When rhombohedral antimony is calculated with WC, the near-Fermi-level density of states (DOS, window half-width ≈ 0.4 eV) is 0.181 states/eV per atom.